LDA gives O-deficient, Yb-doped monoclinic HfO2 (P21/c), 12.5% of cation sites holding Yb and 3.12% of O sites empty for charge neutrality (fully relaxed, single Hf28Yb4O62 SQS) (remark: not checked against measurements) a min(apc, bpc, cpc) of 5.103 Å, a median of the three pseudocubic lattice parameters of 5.144 Å and a maximum pseudocubic lattice parameter of 5.253 Å.
transition-state theory on optB88-vdW//r2SCAN+rVV10 gives the reaction Ru(acac)2(CO)2 → Ru(acac)2(CO)* + CO (Ru(acac)2(CO)2 = bis(acetylacetonato)dicarbonylruthenium) on Cu2O(100) with 5.6 bridging OH per nm² (a model of copper's native oxide) (1.43 nm² cell, gas at 10 Pa) (remark: r2SCAN+rVV10 missed its lab check on sticking probabilities; with estimated vibrations) a log10 of the surface reaction rate constant relative to the adsorbed state, k in s⁻¹, T = 250 °C of -2.9.
r2SCAN+rVV10 predicts that a C atom (in C4CrO4; bonded to O and Cr, and to Ru of the surface) of reacted Cr(CO)6 (split into C4CrO4 (on Ru) and 2 × CO (on Ru)) on uncovered (0001) face of ruthenium (adsorbed at an areal density of 0.99/nm²) (remark: other products may be lower) has a length of the C–O bond of 1.21 Å, a length of the C–Cr bond of 1.89 Å, a distance from adsorbate C to the bonded surface Ru atom of 2.23 Å and a height along the surface normal, measured from the adsorbate-free slab's topmost heavy atom of 2.0 Å.
r2SCAN+rVV10//rev-vdW-DF2 gives the reaction AlH(N(CH3)2)2* → AlH(N(CH3)2)* + N(CH3)2* on Al-terminated Al3Ta(110) (remark: the same calculation in rev-vdW-DF2 missed its lab check) an activation energy (Ea) relative to the adsorbed reactant state of 1.14 eV and a saddle-point energy with respect to the gaseous reactant of -2.16 eV.
HSE06 gives hexagonal Ni2Ta9S6 (P-62m, no. 189) (r2SCAN lattice parameters and atomic positions) an average Fermi velocity of 2.85 ×10⁵ m/s.
HSE06 predicts that Ru incorporated on the C sublattice in zinc-blende SiC (neutral charge state) (remark: from a small supercell, whose images affect the defect strongly) has a d(Ru–Si) for the 4 closest Si atoms of 2.15 Å and a Ru–Si stretching force constant for the 4 nearest Si neighbors of 20.2 eV/Å².
r2SCAN ΔSCF gives C at an interstitial site in monoclinic Ga2O3 (charge 0, on the O site with 3 Ga at 1.84 to 1.94 Å, atom: C with 1 O at 1.26 Å and 2 Ga at 1.94 to 1.97 Å, part of the defect) (remark: such values missed their lab check; less sure, as charge may have moved towards the hole) a C 1s XPS chemical shift vs. interstitial C (q = +4) of -6.86 eV and a core-hole screening contribution to the C 1s binding-energy shift with respect to the carbon interstitial with charge +4 of -0.66 eV.
r2SCAN+rVV10 predicts that CF4 on an a-HfO2 surface with an OH density of 6.7 nm⁻² (non-dissociative adsorption, θ = 0.84 nm⁻²) (remark: one small patch, and a learned potential made the glass) has a Bader charge on the adsorbate (net, positive for electron loss) of -0.04 e and an adsorption-induced vacuum level shift of -0.05 eV.
binary-encounter-Bethe (BEB) theory on Hartree-Fock orbitals with an ωB97M-V threshold predicts that gaseous Pd(O2CH)2 (name: bis(formato)palladium) (remark: not checked against measurements; Hartree-Fock's electronic state may differ from DFT's) has a total ionization cross section at an incident electron energy of 100 eV of 13.2 Å², a total ionization cross section at an incident electron energy of 200 eV of 11.6 Å², a total ionization cross section at an incident electron energy of 500 eV of 7.38 Å² and a total ionization cross section at an incident electron energy of 1000 eV of 4.63 Å².
r2SCAN+rVV10//rev-vdW-DF2 predicts that the transfer of one I atom from SiIN(C(CH3)(NCH(CH3)2))(CH(CH3)2)* to the Si-terminated NiSi2(111) surface, leaving SiN(C(CH3)(NCH(CH3)2))(CH(CH3)2)* (remark: the same calculation in rev-vdW-DF2 missed its lab check) has an activation energy (Ea) relative to the adsorbed reactant state of 0.32 eV.
PBEsol on rescaled r2SCAN geometries gives a single O atom inserted into amorphous Mo2C (in one cell, at the most stable site, with nearby atoms Mo 2.06, Mo 2.08, Mo 2.16, Mo 2.21, Mo 2.37 Å away, without zero-point energy) (remark: not checked against measurements; a learned potential made the glass) an energy of solution per solute atom at the most favorable site with respect to gas-phase triplet O2 of -2.63 eV.
HSE06-D3(BJ)//r2SCAN+rVV10 predicts that the reaction O-H* + Mo(NMe2)4 → O-Mo(NMe2)3* + HNMe2 (Mo(NMe2)4 = tetrakis(dimethylamido)molybdenum) at a full inhibitor layer of (dimethylamino)trimethylsilane (bound by SiMe3(NMe2) + H* → SiC3H9* + C2H7N; 2.8 per nm²) on amorphous SiO2 with 4.1 OH per nm² (1.45 nm² cell) (remark: not checked against measurements; one patch of a glass that a learned potential made; the slab has a lower form) has an E(adsorbed products) − E(separated reactants) of 1.37 eV and a net reaction energy with reactants and products at infinite separation of 0.76 eV.
ωB97M-V without VV10//ωB97X-D3(BJ) predicts that gaseous Ta(OH)4 (name: tetrahydroxotantalum) (remark: not checked against measurements) has a static electronic polarizability (αxx + αyy + αzz)/3 of 9.31 Å³.
transition-state theory on HSE06-D3(BJ)//r2SCAN+rVV10 gives the reaction O-[C5H13O2Si]* + MoCl5 → O-MoCl4* + [C5H13O2Si]Cl* at a full inhibitor layer of trimethoxy(propyl)silane (bound by Si(nPr)(OMe)3 + H* → SiC5H13O2* + CH4O; 2.0 per nm²), less one molecule per cell, on a-TiO2 with a surface OH coverage of 4.1 per nm² (surface cell area 1.46 nm², p = 10 Pa) (remark: not checked against measurements; from a constrained structure, not a true saddle; one patch of a glass that a learned potential made; the product can fall back, so it assumes a further step that takes 1 s; the true top may be higher; with estimated vibrations) a log₁₀ of the net reaction rate per surface site (s⁻¹) at 250 °C, side reactions ignored of -1.0, a log₁₀ of the net reaction rate per surface site (s⁻¹) at 400 °C, side reactions ignored of -2.6 and a log₁₀ of the net reaction rate per surface site (s⁻¹) at 550 °C, side reactions ignored of -4.6.
HSE06 on r2SCAN geometries gives an In atom (bonded to 4 O; to 5 O without the defect; 2.67 Å from the defect) at an O vacancy (charge +2; the missing O was bonded to 2 In and 2 Ga; nearest metals Ga at 2.2 Å, In at 2.3 Å, Ga at 2.3 Å, In at 2.7 Å and Zn at 3.0 Å) in glassy InGaZnO4 (remark: such values missed their lab check, which had only other elements; a learned potential made the glass; includes a lasting rearrangement of the glass) a ¹¹⁵In nuclear quadrupole coupling constant (C_Q) of 195 MHz.
r2SCAN+rVV10//PBE0-D3(BJ) predicts that the gas-phase reaction cyclo[C(CCH)CHCHCHCHCH] → cyclo[C(CCH)CHCCHCHCH] + H has a reaction enthalpy at 298 K of 448.4 kJ mol⁻¹.